First-principles data

| crystal | space group | system | method | remark | result |
|---|---|---|---|---|---|
| Zr₂PtNiSi₄ | Pm | +3% biaxial (100) strain at constant perpendicular cell length | TPSS | - | density of states within about 0.2 eV of the Fermi level 0.551 states/eV per atom |
| TaNbWMo | Imm2 | - | rVV10 | doubtful: it includes the strain energy of another functional's geometry | energy relative to the P4mm order 1.127 meV/atom |
| Li₁₂As₂BiP | Imm2 | -3.6% uniaxial deformation along [010] | r2SCAN meta-GGA | - | lattice constant a 4.421 Å; lattice constant b 15.21 Å; lattice constant c 7.671 Å; density 3.046 g/cm³; mean distance to the nearest neighbour 2.500 Å; shortest distance from Bi to its first shell of neighbours 2.651 Å |
| Ti₆MnSb₂ | P6̄2m | - | DFT (PBEsol) | - | density 6.363 g/cm³; mean distance to the nearest neighbour 2.627 Å; lattice constant a 7.277 Å; lattice constant c 3.332 Å; mean distance from the Mn site to its 6 nearest neighbours 2.414 Å |
| Mn₃FeB₃C | Pm | biaxially strained by +0.8% in the (001) plane | TASK | - | net magnetic moment 1.2 μB per atom |
| Np₃Tl | Pm3̄m | - | DFT-LDA | - | net magnetic moment 1.8 μB per atom |
| Hg₄Cd₂SeTe₅ | Cm | constrained to the Hg₄Zn₂SeTe₅ lattice | r2SCAN meta-GGA | doubtful: the gap is so narrow that the bands may be crossed or inverted | calculated smallest direct gap 0.075 eV |
| Ba₃PbSn₂O₉ | P3̄m1 | - | DFT (PBEsol) | - | formation energy -2.2 eV per atom |
| CoIr₂In₃ | P3̄m1 | - | PET-OMat-S (machine-learned potential) | without LO-TO splitting | highest zone-center phonon frequency 178 cm⁻¹ |
| Li₈TeSe₃O₁₆ | P2 | - | DFT-LDA | - | formation energy -1.6 eV per atom |
| Ga7As4Sb3 | R3 | - | HSE06 hybrid DFT | - | formation energy -0.4 eV per atom |
| Cu₄In₃Bi | Cm | - | r2SCAN meta-GGA | - | density 8.762 g/cm³; mean distance to the nearest neighbour 2.601 Å |
| Zr4Cr2IrRh | P4/mmm | on the lattice of Nb4Cr2IrRh | DFT (PBEsol) | - | calculated band gap 0.0 eV |
| TiSi₂O₆ | C2 | - | rigid-ion Morse (force field) | - | volume 14 Å³ per atom |
| NaFeAlH₆ | P312 | biaxially strained by +1.5% in the (0001) plane | r2SCAN meta-GGA | - | volume 9 Å³ per atom |
| Ac₂SiCl₂ | P3̄m1 | - | rev-vdW-DF2 | - | mean electron effective mass 0.30 electron masses |